Relaxed structures from a DFT study of an ordered alloy with Ge on 1 of 16 Ru sites in Ru (P63/mmc); neutral Ru15Ge cell of symmetry P-6m2, in tension along [0001]

They can include metastable forms, forms that only their symmetry keeps from distorting, and reference structures, such as a clean host or a free molecule. Many lattices were held, and may come from another functional.

The crystal with its guest (Ru15Ge), relaxed in r2SCAN with the lattice free:
{"group": "P-6m2", "cell": {"a": 5.417, "c": 8.534}, "sites": [["Ge", "1a", 0, 0, 0], ["Ru", "1b", 0, 0, 0.5], ["Ru", "2i", "2/3", "1/3", 0.2514], ["Ru", "3j", 0.5026, 0.0053, 0], ["Ru", "3k", 0.502, 0.004, 0.5], ["Ru", "6n", 0.1664, 0.3329, 0.2526]]}

The crystal with its guest (Ru15Ge), relaxed in r2SCAN with its tensile strain held at 1% and its other strains free:
{"group": "P-6m2", "cell": {"a": 5.403, "c": 8.619}, "sites": [["Ge", "1a", 0, 0, 0], ["Ru", "1b", 0, 0, 0.5], ["Ru", "2i", "2/3", "1/3", 0.2513], ["Ru", "3j", 0.5025, 0.0051, 0], ["Ru", "3k", 0.502, 0.0041, 0.5], ["Ru", "6n", 0.1666, 0.3331, 0.2533]]}

The crystal with its guest (Ru15Ge), relaxed in r2SCAN with its tensile strain held at 2.5% and its other strains free:
{"group": "P-6m2", "cell": {"a": 5.384, "c": 8.747}, "sites": [["Ge", "1a", 0, 0, 0], ["Ru", "1b", 0, 0, 0.5], ["Ru", "2i", "2/3", "1/3", 0.2512], ["Ru", "3j", 0.5024, 0.0047, 0], ["Ru", "3k", 0.5021, 0.0043, 0.5], ["Ru", "6n", 0.1668, 0.3336, 0.2544]]}

The crystal with its guest (Ru15Ge), relaxed in r2SCAN with its tensile strain held at 5% and its other strains free:
{"group": "P-6m2", "cell": {"a": 5.356, "c": 8.96}, "sites": [["Ge", "1a", 0, 0, 0], ["Ru", "1b", 0, 0, 0.5], ["Ru", "2i", "2/3", "1/3", 0.2511], ["Ru", "3j", 0.5021, 0.0042, 0], ["Ru", "3k", 0.5021, 0.0042, 0.5], ["Ru", "6n", 0.1673, 0.3345, 0.2567]]}

The crystal with its guest (Ru15Ge), relaxed in r2SCAN with its tensile strain held at 7.5% and its other strains free:
{"group": "P-6m2", "cell": {"a": 5.332, "c": 9.174}, "sites": [["Ge", "1a", 0, 0, 0], ["Ru", "1b", 0, 0, 0.5], ["Ru", "2i", "2/3", "1/3", 0.2509], ["Ru", "3j", 0.5017, 0.0033, 0], ["Ru", "3k", 0.5019, 0.0038, 0.5], ["Ru", "6n", 0.1678, 0.3356, 0.2597]]}

The crystal with its guest (Ru15Ge), relaxed in r2SCAN with its tensile strain held at 10% and its other strains free:
{"group": "P-6m2", "cell": {"a": 5.309, "c": 9.387}, "sites": [["Ge", "1a", 0, 0, 0], ["Ru", "1b", 0, 0, 0.5], ["Ru", "2i", "2/3", "1/3", 0.2447], ["Ru", "3j", 0.501, 0.0021, 0], ["Ru", "3k", 0.5026, 0.0052, 0.5], ["Ru", "6n", 0.1678, 0.3355, 0.2649]]}

The crystal with its guest (Ru15Ge), relaxed in r2SCAN with its tensile strain held at 12.5% and its other strains free:
{"group": "P-6m2", "cell": {"a": 5.284, "c": 9.6}, "sites": [["Ge", "1a", 0, 0, 0], ["Ru", "1b", 0, 0, 0.5], ["Ru", "2i", "2/3", "1/3", 0.233], ["Ru", "3j", 0.5001, 0.0003, 0], ["Ru", "3k", 0.5033, 0.0066, 0.5], ["Ru", "6n", 0.1675, 0.335, 0.2707]]}

The crystal with its guest (Ru15Ge), relaxed in r2SCAN with its tensile strain held at 15% and its other strains free:
{"group": "P-6m2", "cell": {"a": 5.259, "c": 9.814}, "sites": [["Ge", "1a", 0, 0, 0], ["Ru", "1b", 0, 0, 0.5], ["Ru", "2i", "2/3", "1/3", 0.2248], ["Ru", "3j", 0.0012, 0.5006, 0], ["Ru", "3k", 0.504, 0.0081, 0.5], ["Ru", "6n", 0.1674, 0.3347, 0.2762]]}

The crystal with its guest (Ru15Ge), relaxed in r2SCAN with its tensile strain held at 8.75% and its other strains free:
{"group": "P-6m2", "cell": {"a": 5.32, "c": 9.28}, "sites": [["Ge", "1a", 0, 0, 0], ["Ru", "1b", 0, 0, 0.5], ["Ru", "2i", "2/3", "1/3", 0.2481], ["Ru", "3j", 0.5013, 0.0027, 0], ["Ru", "3k", 0.5022, 0.0043, 0.5], ["Ru", "6n", 0.1678, 0.3355, 0.262]]}

The crystal with its guest (Ru15Ge), relaxed in r2SCAN with its tensile strain held at 11.15% and its other strains free:
{"group": "P-6m2", "cell": {"a": 5.297, "c": 9.485}, "sites": [["Ge", "1e", "2/3", "1/3", 0], ["Ru", "1f", "2/3", "1/3", 0.5], ["Ru", "2h", "1/3", "2/3", 0.2381], ["Ru", "3j", 0.1672, 0.3345, 0], ["Ru", "3k", 0.1695, 0.339, 0.5], ["Ru", "6n", 0.3313, 0.1656, 0.2674]]}

The crystal with its guest (Ru15Ge), relaxed in PBEsol with the lattice free:
{"group": "P-6m2", "cell": {"a": 5.392, "c": 8.508}, "sites": [["Ge", "1a", 0, 0, 0], ["Ru", "1b", 0, 0, 0.5], ["Ru", "2i", "2/3", "1/3", 0.2512], ["Ru", "3j", 0.5024, 0.0049, 0], ["Ru", "3k", 0.5019, 0.0038, 0.5], ["Ru", "6n", 0.1666, 0.3332, 0.2526]]}

The crystal with its guest (Ru15Ge), relaxed in PBEsol with its tensile strain held at 1% and its other strains free:
{"group": "P-6m2", "cell": {"a": 5.378, "c": 8.593}, "sites": [["Ge", "1a", 0, 0, 0], ["Ru", "1b", 0, 0, 0.5], ["Ru", "2i", "2/3", "1/3", 0.2512], ["Ru", "3j", 0.5023, 0.0047, 0], ["Ru", "3k", 0.5019, 0.0039, 0.5], ["Ru", "6n", 0.1667, 0.3334, 0.2533]]}

The crystal with its guest (Ru15Ge), relaxed in PBEsol with its tensile strain held at 2.5% and its other strains free:
{"group": "P-6m2", "cell": {"a": 5.359, "c": 8.721}, "sites": [["Ge", "1a", 0, 0, 0], ["Ru", "1b", 0, 0, 0.5], ["Ru", "2i", "2/3", "1/3", 0.2511], ["Ru", "3j", 0.5022, 0.0044, 0], ["Ru", "3k", 0.502, 0.004, 0.5], ["Ru", "6n", 0.1669, 0.3339, 0.2544]]}

The crystal with its guest (Ru15Ge), relaxed in PBEsol with its tensile strain held at 5% and its other strains free:
{"group": "P-6m2", "cell": {"a": 5.332, "c": 8.933}, "sites": [["Ge", "1a", 0, 0, 0], ["Ru", "1b", 0, 0, 0.5], ["Ru", "2i", "2/3", "1/3", 0.251], ["Ru", "3j", 0.5019, 0.0038, 0], ["Ru", "3k", 0.502, 0.0039, 0.5], ["Ru", "6n", 0.1674, 0.3348, 0.2567]]}

The crystal with its guest (Ru15Ge), relaxed in PBEsol with its tensile strain held at 7.5% and its other strains free:
{"group": "P-6m2", "cell": {"a": 5.308, "c": 9.146}, "sites": [["Ge", "1a", 0, 0, 0], ["Ru", "1b", 0, 0, 0.5], ["Ru", "2i", "2/3", "1/3", 0.2508], ["Ru", "3j", 0.5015, 0.003, 0], ["Ru", "3k", 0.5017, 0.0035, 0.5], ["Ru", "6n", 0.1679, 0.3357, 0.2594]]}

The crystal with its guest (Ru15Ge), relaxed in PBEsol with its tensile strain held at 10% and its other strains free:
{"group": "P-6m2", "cell": {"a": 5.286, "c": 9.359}, "sites": [["Ge", "1a", 0, 0, 0], ["Ru", "1b", 0, 0, 0.5], ["Ru", "2i", "2/3", "1/3", 0.2465], ["Ru", "3j", 0.5011, 0.0021, 0], ["Ru", "3k", 0.5022, 0.0044, 0.5], ["Ru", "6n", 0.168, 0.336, 0.2639]]}

The crystal with its guest (Ru15Ge), relaxed in PBEsol with its tensile strain held at 12.5% and its other strains free:
{"group": "P-6m2", "cell": {"a": 5.263, "c": 9.571}, "sites": [["Ge", "1a", 0, 0, 0], ["Ru", "1b", 0, 0, 0.5], ["Ru", "2i", "2/3", "1/3", 0.2348], ["Ru", "3j", 0.5004, 0.0007, 0], ["Ru", "3k", 0.503, 0.006, 0.5], ["Ru", "6n", 0.1677, 0.3354, 0.2698]]}

The crystal with its guest (Ru15Ge), relaxed in PBEsol with its tensile strain held at 15% and its other strains free:
{"group": "P-6m2", "cell": {"a": 5.238, "c": 9.784}, "sites": [["Ge", "1e", "2/3", "1/3", 0], ["Ru", "1f", "2/3", "1/3", 0.5], ["Ru", "2h", "1/3", "2/3", 0.2277], ["Ru", "3j", 0.1664, 0.3328, 0], ["Ru", "3k", 0.1701, 0.3403, 0.5], ["Ru", "6n", 0.3318, 0.1659, 0.2749]]}

The crystal with its guest (Ru15Ge), relaxed in PBEsol with its tensile strain held at 11.25% and its other strains free:
{"group": "P-6m2", "cell": {"a": 5.274, "c": 9.465}, "sites": [["Ge", "1e", "2/3", "1/3", 0], ["Ru", "1f", "2/3", "1/3", 0.5], ["Ru", "2h", "1/3", "2/3", 0.24], ["Ru", "3j", 0.1673, 0.3346, 0], ["Ru", "3k", 0.169, 0.338, 0.5], ["Ru", "6n", 0.3309, 0.1654, 0.2664]]}

The crystal with its guest (Ru15Ge), relaxed in RPBE with the lattice free:
{"group": "P-6m2", "cell": {"a": 5.48, "c": 8.639}, "sites": [["Ge", "1a", 0, 0, 0], ["Ru", "1b", 0, 0, 0.5], ["Ru", "2i", "2/3", "1/3", 0.2513], ["Ru", "3j", 0.5026, 0.0052, 0], ["Ru", "3k", 0.502, 0.004, 0.5], ["Ru", "6n", 0.1666, 0.3332, 0.2529]]}

The crystal with its guest (Ru15Ge), relaxed in RPBE with its tensile strain held at 1% and its other strains free:
{"group": "P-6m2", "cell": {"a": 5.466, "c": 8.726}, "sites": [["Ge", "1a", 0, 0, 0], ["Ru", "1b", 0, 0, 0.5], ["Ru", "2i", "2/3", "1/3", 0.2513], ["Ru", "3j", 0.5025, 0.005, 0], ["Ru", "3k", 0.5021, 0.0041, 0.5], ["Ru", "6n", 0.1667, 0.3334, 0.2535]]}

The crystal with its guest (Ru15Ge), relaxed in RPBE with its tensile strain held at 2.5% and its other strains free:
{"group": "P-6m2", "cell": {"a": 5.447, "c": 8.855}, "sites": [["Ge", "1a", 0, 0, 0], ["Ru", "1b", 0, 0, 0.5], ["Ru", "2i", "2/3", "1/3", 0.2512], ["Ru", "3j", 0.5023, 0.0047, 0], ["Ru", "3k", 0.5021, 0.0043, 0.5], ["Ru", "6n", 0.167, 0.334, 0.2548]]}

The crystal with its guest (Ru15Ge), relaxed in RPBE with its tensile strain held at 5% and its other strains free:
{"group": "P-6m2", "cell": {"a": 5.42, "c": 9.071}, "sites": [["Ge", "1a", 0, 0, 0], ["Ru", "1b", 0, 0, 0.5], ["Ru", "2i", "2/3", "1/3", 0.251], ["Ru", "3j", 0.502, 0.0041, 0], ["Ru", "3k", 0.5021, 0.0042, 0.5], ["Ru", "6n", 0.1675, 0.3349, 0.2571]]}

The crystal with its guest (Ru15Ge), relaxed in RPBE with its tensile strain held at 7.5% and its other strains free:
{"group": "P-6m2", "cell": {"a": 5.396, "c": 9.287}, "sites": [["Ge", "1a", 0, 0, 0], ["Ru", "1b", 0, 0, 0.5], ["Ru", "2i", "2/3", "1/3", 0.2508], ["Ru", "3j", 0.5016, 0.0032, 0], ["Ru", "3k", 0.5019, 0.0038, 0.5], ["Ru", "6n", 0.168, 0.3359, 0.2601]]}

The crystal with its guest (Ru15Ge), relaxed in RPBE with its tensile strain held at 10% and its other strains free:
{"group": "P-6m2", "cell": {"a": 5.374, "c": 9.503}, "sites": [["Ge", "1a", 0, 0, 0], ["Ru", "1b", 0, 0, 0.5], ["Ru", "2i", "2/3", "1/3", 0.2455], ["Ru", "3j", 0.5011, 0.0021, 0], ["Ru", "3k", 0.5026, 0.0051, 0.5], ["Ru", "6n", 0.1679, 0.3357, 0.2653]]}

The crystal with its guest (Ru15Ge), relaxed in RPBE with its tensile strain held at 12.5% and its other strains free:
{"group": "P-6m2", "cell": {"a": 5.35, "c": 9.719}, "sites": [["Ge", "1a", 0, 0, 0], ["Ru", "1b", 0, 0, 0.5], ["Ru", "2i", "2/3", "1/3", 0.234], ["Ru", "3j", 0.5003, 0.0005, 0], ["Ru", "3k", 0.5032, 0.0064, 0.5], ["Ru", "6n", 0.1675, 0.3349, 0.2709]]}

The crystal with its guest (Ru15Ge), relaxed in RPBE with its tensile strain held at 15% and its other strains free:
{"group": "P-6m2", "cell": {"a": 5.324, "c": 9.935}, "sites": [["Ge", "1a", 0, 0, 0], ["Ru", "1b", 0, 0, 0.5], ["Ru", "2i", "2/3", "1/3", 0.2256], ["Ru", "3j", 0.0009, 0.5004, 0], ["Ru", "3k", 0.5037, 0.0074, 0.5], ["Ru", "6n", 0.1674, 0.3348, 0.2759]]}

The crystal with its guest (Ru15Ge), relaxed in RPBE with its tensile strain held at 13.75% and its other strains free:
{"group": "P-6m2", "cell": {"a": 5.337, "c": 9.827}, "sites": [["Ge", "1a", 0, 0, 0], ["Ru", "1b", 0, 0, 0.5], ["Ru", "2i", "2/3", "1/3", 0.2293], ["Ru", "3j", 0.0003, 0.5001, 0], ["Ru", "3k", 0.5034, 0.0068, 0.5], ["Ru", "6n", 0.1675, 0.3349, 0.2735]]}

The crystal with its guest (Ru15Ge), relaxed in RPBE with its tensile strain held at 11.43% and its other strains free:
{"group": "P-6m2", "cell": {"a": 5.36, "c": 9.627}, "sites": [["Ge", "1a", 0, 0, 0], ["Ru", "1b", 0, 0, 0.5], ["Ru", "2i", "2/3", "1/3", 0.2376], ["Ru", "3j", 0.5005, 0.0011, 0], ["Ru", "3k", 0.5028, 0.0056, 0.5], ["Ru", "6n", 0.1678, 0.3355, 0.2683]]}
